Relaxed structures from a DFT study of the aqueous oxidation of the Si-Ge bond of Si(OH)3-Ge(GeH3)3 (a cluster model of SiGe) by H2O2; 3 further explicit waters, multistep oxidation

They can include metastable forms and fragments. Learned potentials proposed many of the starting structures.

The reactants' complex (4 Ge, 20 H, 8 O and 1 Si atoms, singlet), relaxed in B3LYP-D4 in a continuum of water:
33
pbc="F F F"
O 0.647 0.58 1.827
Si 0.803 -0.913 1.144
O 2.089 -1.577 1.938
O -0.498 -1.848 1.493
Ge 1.194 -0.796 -1.205
Ge -0.805 -0.21 -2.472
Ge 1.917 -3.016 -1.921
Ge 2.973 0.787 -1.737
O -2.554 1.823 0.36
O -2.874 2.496 1.594
O -2.882 -0.904 0.711
O -1.62 0.949 3.391
O 0.044 2.624 0.169
H 0.493 1.356 1.228
H 2.31 -2.502 1.753
H -1.395 -1.526 1.198
H -0.472 -0.177 -3.98
H -1.349 1.177 -2.077
H -1.923 -1.251 -2.255
H 3.169 -3.465 -1.135
H 0.807 -4.063 -1.685
H 2.27 -3.023 -3.424
H 3.439 0.608 -3.198
H 4.193 0.587 -0.813
H 2.489 2.247 -1.574
H -1.622 2.117 0.183
H -2.453 1.908 2.286
H -3.529 -0.989 1.429
H -2.768 0.069 0.587
H -2.057 0.086 3.453
H -0.78 0.768 2.91
H 0.225 3.518 0.499
H 0.518 2.557 -0.677

The products' complex (4 Ge, 20 H, 8 O and 1 Si atoms, singlet), relaxed in B3LYP-D4 in a continuum of water:
33
pbc="F F F"
O -1.198 0.445 2.121
Si -0.963 -0.997 1.394
O 0.041 -1.98 2.222
O -2.454 -1.687 1.359
Ge -1.053 0.099 -1.596
Ge 0.873 1.204 -2.615
Ge -2.027 -1.71 -2.917
Ge -2.724 1.724 -0.84
O -0.361 -0.787 -0.111
O 2.146 -0.832 3.429
O 2.841 0.72 1.283
O 2.297 -1.306 -0.418
O 0.586 2.281 1.318
H -0.566 1.169 1.859
H 0.829 -1.573 2.677
H -2.527 -2.603 1.053
H 1.622 2.038 -1.558
H 0.362 2.146 -3.723
H 1.845 0.185 -3.239
H -2.628 -1.156 -4.224
H -3.14 -2.406 -2.108
H -0.943 -2.751 -3.266
H -2.072 2.881 -0.06
H -3.403 2.302 -2.1
H -3.798 1.059 0.04
H 1.857 -0.276 4.169
H 2.475 -0.2 2.743
H 3.722 1.1 1.151
H 2.742 -0.004 0.607
H 1.317 -1.211 -0.331
H 2.508 -2.145 0.019
H 0.361 2.493 0.399
H 1.434 1.778 1.261

An intermediate (4 Ge, 20 H, 8 O and 1 Si atoms, singlet), relaxed in B3LYP-D4 in a continuum of water:
33
pbc="F F F"
O 0.38 -1.897 1.994
Si -0.659 -1.801 0.646
O -2.042 -1.694 1.684
O -1.133 -3.255 -0.051
Ge -1.151 0.285 -0.491
Ge -0.719 2.18 0.989
Ge -0.153 0.704 -2.684
Ge -3.556 0.424 -0.937
O 0.9 -1.75 -0.389
O 1.804 -2.881 -0.141
O 2.665 0.024 -0.03
O 2.221 0.036 2.484
O 2.582 2.403 -1.071
H -0.092 -2.083 2.82
H -2.896 -1.793 1.241
H -0.523 -3.588 -0.725
H -1.27 3.499 0.398
H -1.409 1.965 2.357
H 0.785 2.402 1.271
H -0.207 2.204 -3.06
H -0.951 -0.059 -3.771
H 1.316 0.25 -2.805
H -4.396 0.357 0.36
H -4.029 -0.733 -1.849
H -3.921 1.745 -1.653
H 1.517 -0.66 2.396
H 1.876 -2.864 0.834
H 2.557 0.934 -0.466
H 1.889 -0.621 -0.28
H 2.572 0.13 0.99
H 1.746 0.847 2.725
H 2.484 2.388 -2.037
H 1.813 2.903 -0.753

An intermediate (4 Ge, 20 H, 8 O and 1 Si atoms, singlet), relaxed in B3LYP-D4 in a continuum of water:
33
pbc="F F F"
O 0.295 -1.481 -1.155
Si 1.378 -0.463 0.025
O 2.022 0.239 -1.364
O 2.007 -1.942 0.489
Ge -0.538 0.562 1.073
Ge -2.552 -0.815 1.097
Ge -1.106 2.626 -0.109
Ge -0.098 1.214 3.383
O 2.316 0.514 1.174
O 3.772 0.397 0.968
O -0.747 -3.758 -0.301
O -1.438 -0.257 -2.668
O 0.58 1.392 -3.408
H -0.104 -2.327 -0.793
H 2.709 0.894 -1.169
H 2.618 -1.888 1.238
H -3.066 -1.124 -0.326
H -2.307 -2.169 1.806
H -3.689 -0.099 1.861
H 0.165 3.356 -0.598
H -1.871 3.599 0.819
H -2.003 2.37 -1.34
H 0.509 0.047 4.195
H -1.398 1.648 4.102
H 0.89 2.4 3.462
H 1.151 0.979 -2.716
H 4.034 1.334 0.938
H -0.045 -4.405 -0.121
H -1.202 -3.644 0.55
H -0.813 0.419 -3.037
H -2.053 0.243 -2.108
H 0.991 1.154 -4.253
H -0.408 -1.013 -1.714
